HSE06+D3(BJ)//r²SCAN+rVV10 predicts that a single Mo adatom on α-cristobalite SiO2(101) with 4.9 single silanols per nm² (unreacted with the surface) (remark: the same calculation in r2SCAN+rVV10 missed its lab check; rests on an intact structure that is metastable against reacting with the surface; the program warned about an electronic state) has an energy gain on adsorption of an isolated atom, E(slab) + E(free atom) − E(adatom/slab) of 0.47 eV.
DFT (r2SCAN) predicts that rhenium substituting for hafnium (Re_Hf) in monoclinic HfO2 (space group P2_1/c, no. 14) (net spin 0 μB at charge -3 and 1 μB at charge -4, in a metastable form at charge -3) (remark: one charge is never the lowest (negative U); a lower electronic state was found; the host also self-traps holes; such barriers missed their lab check, and real ones can be far lower) has an E_b,p (classical, CC diagram, q = -4 before capture) of 2.37 eV and a Marcus barrier for hole capture in charge state -4 of 1.71 eV.
optB88-vdW//rev-vdW-DF2 predicts that the Ta(CH3)3Cl2* + AlCl3* → Ta(CH3)3Cl* + AlCl4* step on the (110) surface of Al3Ta with Al termination (remark: this method puts whole depositions too far uphill; an adsorbed state has a lower form, perhaps behind a barrier) has a reaction energy with each species adsorbed separately of -1.46 eV.
r²SCAN molecular dynamics predicts that one impact of a neutral 25 eV Ar atom on F-modified Si(100) (13.5 F nm⁻² added to the bare p(2×2) buckled-dimer reconstruction) (incident along the normal, on a line that passes 1.99 Å from F 0.9 Å above the top and 1.23 Å from F 0.2 Å below the top, slab at 0 K, depths below the host's highest atom, negative above it) (remark: one trajectory, not a mean) has a projectile kinetic energy at 32.7 fs of 14.28 eV, a projectile kinetic energy at 40.5 fs of 11.43 eV, a projectile kinetic energy at 89.6 fs of 1.52 eV, a projectile kinetic energy at 161.6 fs of 2.11 eV, a projectile kinetic energy at 215.6 fs of 2.69 eV and a projectile kinetic energy at 269.6 fs of 2.67 eV.
RPBE + defect scattering theory predicts that interstitial C in RhSi (space group P213) (remark: not checked against measurements; only the initial slope, as a whole at.% may add far less; may not be converged with the cell's size) has a Δρ_0/c in the dilute limit of 224 μΩ cm per at.%.
detailed balance with unit sticking on r²SCAN+rVV10//rev-vdW-DF2 predicts that Al(CH2CHCH2)(N(CH3)2)2 adsorbed on Al/Ir-terminated IrAl(110) (remark: the same calculation in rev-vdW-DF2 missed its lab check on binding energies) has a log10 of the rate constant for desorption in s⁻¹ at 200 °C of -18.9, a log10 of the rate constant for desorption in s⁻¹ at 300 °C of -11.8 and a log10 of the rate constant for desorption in s⁻¹ at 400 °C of -6.8.
ωB97M-V//ωB97X-D3(BJ) gives the gas-phase dissociation LaHEt2 → LaEt2 + H (remark: not checked against measurements) a bond strength (BDE, 0 K) of 3.11 eV.
HSE06 on r²SCAN geometries gives an O atom (neighbours Ga at 1.91 Å (which has 4 O), Ga at 1.91 Å (3 O), Zn at 2.06 Å (4 O), In at 2.39 Å (6 O); 3.64 Å from the defect) at an O vacancy holding one H (charge 0; as H on metal; the missing O was bonded to 1 In, 1 Ga and 2 Zn; nearest metals Ga at 1.8 Å, Zn at 2.1 Å, In at 2.4 Å, Zn at 2.6 Å and Ga at 2.6 Å) in non-crystalline InGaZnO4 formed by cooling at 270 kelvin per picosecond (remark: a learned potential made the glass; this form is never the stable one in HSE06) a s-orbital spin population in the atom's PAW sphere of 0.004 electrons and an α minus β p-electron population in the atom's PAW sphere of 0.046 electrons.
DFT (r2SCAN) predicts that an O atom (bonded to 2 In and 2 Zn; 3.48 Å from the defect) at an O vacancy holding two H (charge 0; as two H on metals; the missing O was bonded to 1 Ga and 3 Zn; nearest metals Zn at 2.0 Å, Zn at 2.1 Å, Ga at 2.6 Å, Zn at 2.8 Å and Zn at 3.3 Å) in amorphous 1:3:6 indium-gallium-zinc oxide (remark: not checked against measurements; a learned potential made the glass; with the core hole its sign may differ) has an O 1s BE shift (initial state only) vs. mean O BE of the defect-free film of 0.04 eV and an O 1s BE shift (initial state only, same atom, defective minus pristine) of 0.11 eV.
DFT (r2SCAN) gives substitutional Al_Ti in the Ti3AlC(001)-electrode/a-HfO2/Ti3AlC(001)-electrode stack (in the electrode's outer plane at interface 1, at a site bonded to 4 Al + 1 C + 1 O, 7.2×10¹³ per cm²) (remark: one site in one model; the oxide holds a little charge at the Fermi level; only its sign was checked against measurements) a Δφ_bn (positive if EWF rises) of -0.03 eV.
B2GP-PLYP-D3(BJ)//ωB97X-D3(BJ) gives the gas-phase dissociation SnCl4(NCMe) → SnCl3(NCMe) + Cl (NCMe: acetonitrile) (remark: not checked against measurements) a bond strength (BDE, 0 K) of 3.41 eV.
transition-state theory on PBEsol with r²SCAN+rVV10's prefactor predicts that a single Cu adatom on W(110) with Bi in a quarter of its top layer (remark: not checked against measurements; the adatom is metastable, as it's lower once it enters or rearranges the surface; the added element's arrangement is assumed) has a surface-diffusion hop rate per path, lowest-barrier direction, 25 °C of 0.027 s⁻¹, a surface-diffusion hop rate per path, lowest-barrier direction, 100 °C of 21 s⁻¹, a surface-diffusion hop rate per path, lowest-barrier direction, 250 °C of 41000 s⁻¹ and a surface-diffusion hop rate per path, lowest-barrier direction, 400 °C of 2.8e+06 s⁻¹.
LAK on r²SCAN geometries predicts that Sb-substituted 3C-SiC (F-43m, 0.926% of the C sublattice, dopant concentration 4.5×10²⁰ cm⁻³) (periodic array of neutral dopants, at the undoped r2SCAN lattice, no spin-orbit coupling) (remark: not checked against measurements) has a ΔE of the lowest split CBM level (doped minus undoped) of -0.229 eV, a fraction of conduction-band-edge spectral weight in the lowest of the split levels of 32 %, a dopant-induced shift of the second-lowest CBM sublevel of 0.007 eV and a spectral weight of the second-lowest level formed by splitting of the conduction band edge E_c of 66 %.
rev-vdW-DF2 predicts that Co(C2H5)Cl* on Al/Co-terminated CoAl(110) (remark: the program warned about an electronic state) has a shortest Co_ads–Co_surf distance of 2.18 Å, a shortest adsorbate-to-substrate Co–Al bond distance of 2.64 Å, a shortest adsorbate-to-substrate Cl–Co bond distance of 2.31 Å, a Co–C bond length in the adsorbate of 1.93 Å, a longest intra-adsorbate C-H bond length of 1.11 Å and a length of the C–C bond in the adsorbed state of 1.52 Å.
HISS + one-dimensional multiphonon theory with HSE06 coupling predicts that the vacancy–nitrogen complex (Vac_Ge–N_Ge) in Ge (net spin 1 μB at charge 0 and 0 μB at charge -1) (remark: the spin is unsure; a lower electronic state was found; from an extrapolated curve; near or past the s-wave limit, so it only shows fast capture; such values missed their lab check badly, and real capture can be far faster) has a direct multiphonon hole capture cross-section at 300 K, charge state -1 of 8.3e-14 cm².
LAK + Boltzmann transport with a constant mean free path gives PdBe12 (space group I4/mmm, no. 139) (r2SCAN structure) (remark: the same calculation in r2SCAN missed its lab check) a Hall carrier density at 295 K from the absolute value of the average Hall coefficient of 2.70 ×10²² cm⁻³ and a Hall mobility per nm of mean free path at 295 K of 1.10 cm²/Vs.
ωB97X-D3(BJ) gives the gas-phase ligand exchange MoH2Cp2 + BCl3 → MoHCp2Cl + BHCl2 an activation entropy ΔS‡ at 298 K and 1 bar for the singlet pathway from isolated reactants of -174.9 J/(mol K) and a ΔZPVE from the separated reactants to the singlet TS of 8.4 kJ mol⁻¹.
ωB97M-V//PBE0-D3(BJ) gives the gas-phase reaction Cr(acac)3 + H2O → Cr(OH)(acac)2 + Hacac (acac: acetylacetonato) (remark: not checked against measurements) a reaction enthalpy ΔH_r at T = 298 K of 133.8 kJ mol⁻¹, a Δ_rG (298 K, 1 bar) of 112 kJ mol⁻¹, a Δ_rG (500 K, 1 bar) of 96 kJ mol⁻¹ and a Δ_rG (700 K, 1 bar) of 80 kJ mol⁻¹.
ωB97X-D3(BJ) gives the transition state of the gas-phase oxidative addition CuCl + H2 → CuH2Cl (triplet path) an absolute value of the imaginary frequency of 1332 1/cm, a total Hirshfeld charge of the reactant 1 fragment of 0.16 e and a fragment spin population of reactant 1 of 1.30.
PBEsol ΔSCF on r²SCAN+rVV10 geometries gives a Sn atom (bonded to 4 N) of gaseous tetrakis(dimethylamido)tin (Sn(NMe2)4) (isolated molecule) (remark: its calibration, in a metal, may not carry over) an E_B(Sn 3d5/2) (E_vac = 0, calibrated to one experimental line) of 491.33 eV.
PBEsol on rescaled r²SCAN geometries predicts that interstitial H paired with W substituting for Cu in Cu (space group Fm-3m, no. 225) (108-site supercell) (remark: not checked against measurements; only an order of magnitude, with no vibrational entropy) has a common logarithm of the equilibrium pair formation constant at 100 °C (pairs over the product of unbound solutes, each normalised per host atom, at infinite dilution) of 2.5 and a common logarithm of the equilibrium pair formation constant at 400 °C (pairs over the product of unbound solutes, each normalised per host atom, at infinite dilution) of 2.0.
hybrid DFT (HSE06) gives an aluminum vacancy defect (Vac_Al) in sapphire (Al2O3) (charge +1, spin 1, about C1 symmetry, nucleus: O with 4 Al at 1.86 to 2.07 Å, 2.28 Å from the atom with the most spin) (remark: the state is in doubt) a principal component of A(¹⁷O) with the smallest absolute value of -5.19 MHz, an oxygen-17 hyperfine interaction tensor eigenvalue with the middle absolute value of -5.31 MHz, a largest-magnitude principal value of the ¹⁷O hyperfine tensor of -44.1 MHz and an A_iso^core(¹⁷O) of 10.6 MHz.
transition-state theory on optB88-vdW//r²SCAN+rVV10 predicts that the reaction Mo(CO)6 → Mo(CO)5* + CO* at a full inhibitor layer of benzenethiol (bound by PhSH → C6H5* + S* + ½ H2; 2.0 per nm²) on clean Mo(110) (1.54 nm² cell, gas at 10 Pa) (remark: not checked against measurements; the product can fall back, so it assumes a further step that takes 1 s; with estimated vibrations) has a log10 of the net turnover frequency in s⁻¹ at 150 °C, neglecting competing reactions of -3.6, a log10 of the net turnover frequency in s⁻¹ at 250 °C, neglecting competing reactions of -3.7 and a log10 of the net turnover frequency in s⁻¹ at 350 °C, neglecting competing reactions of -4.9.
rev-vdW-DF2 on r²SCAN+rVV10 geometries predicts that one Xe atom in amorphous silicon oxycarbide with 9% C and no H (modelled as Si42C10O64) (at one cell's bottleneck, in a ring of 10 Si, 1 C and 9 O atoms, centred 2 Å from the nearest atom of the undisturbed glass, closest contact Xe to O 2.75 Å) (remark: not checked against measurements; the glass is a bond-switching model) has a permeation activation energy E_P (maximum along the most favorable pathway through the glass, measured from the free gas) of 2.15 eV and an overall diffusion barrier along the optimal minimum-energy path (MEP) through the glass, referenced to the lowest-energy site of 2.55 eV.
r²SCAN on r²SCAN+rVV10 geometries predicts that the reaction Si-O + H2O → Si-OH + H-O of one molecule with one Si-O bond in non-crystalline Si2N2O (at one 1.63 Å bond picked for a low transition state, with the attacked Si bonded to 3 O and 1 N, and the leaving O to 2 Si at an angle of 122° to the bond) (remark: barely checked against measurements; a learned potential made the glass; probably about 0.2 eV too low, to judge by coupled cluster on molecules; the attacked bond doesn't fully break) has an E_TS (vs. free gas + empty glass) of 0.29 eV and an activation barrier ΔE‡ referenced to the molecule's most stable precursor state at the bond of 0.71 eV.
RPBE on r²SCAN+rVV10 geometries predicts that one Pd atom on free-standing monolayer 1T-HfSe2 with one Se vacancy in the upper face (remark: not checked against measurements) has a penetration barrier from above, relative to the landing site of 1.86 eV and a ΔE‡ for upward passage through the sheet, relative to the landing site on the lower face of 0.65 eV.
hybrid DFT (HSE06) predicts that wurtzite GaN containing 12.5 at.% scandium relative to total cations (stress-free, one quasi-random Ga42Sc6N48 cell) (remark: not checked against measurements) has a static k value perpendicular to the c-axis at fixed strain of 9.68 and an ε_33^S (static) of 11.09.
r²SCAN with a full core hole gives the mean spectrum of 8 random O atoms in amorphous 2:1:2 indium-gallium-zinc oxide (defect-free, quenched sample 2, 1 eV broadening, energy scale calibrated to ZnO's measured peak) (remark: not checked against measurements; a learned potential made the glass) a maximum cross-section σ_max of the 1st of 2 O K-edge absorption peaks of 0.93 Mb and an O K-edge absorption cross section at the 2nd of 2 peaks of 0.82 Mb.
rev-vdW-DF2 gives one bismuth atom on an unsupported, defect-free monolayer of 1H-TaS2 (where it lands, in a periodic sheet of 48 atoms) a work function of the face carrying the atom of 5.13 eV.
DFT (r2SCAN) gives an ordered alloy with As on 1 of 8 N sites in AlN (space group P63mc) (wurtzite structure, neutral Al8N7As cell of symmetry P3m1, in tension along [0001], other stresses relaxed) an interatomic distance of the most elongated Al-N neighbor pair at 10% strain in tension of 2.225 Å, an interatomic distance of the most elongated Al-N neighbor pair at 11.2% strain in tension of 2.364 Å and an interatomic distance of the most elongated Al-N neighbor pair at 11.9% strain in tension of 2.472 Å.
r²SCAN+rVV10 predicts that polar orthorhombic (Pca21) ZrO2 with Sn on 3.12% of the cation sites and uncompensated vacancies on 1.56% of the O sites (stress-free, one quasi-random Zr31SnO63 cell) has a V/N_cation of 33.97 Å3 and an average polar distortion amplitude per anion, measured from the fluorite positions of 0.281 Å.
scalar-relativistic r²SCAN gives an isolated system of one neutral lithium atom and one neutral calcium atom (lowest electronic state found, spin-unrestricted) (remark: spin-contaminated, so the true ground state's may differ) a net number of unpaired spins at a separation of 2 Å of 1, a net number of unpaired spins at a separation of 2.2 Å of 1 and a net number of unpaired spins at a separation of 2.4 Å of 1.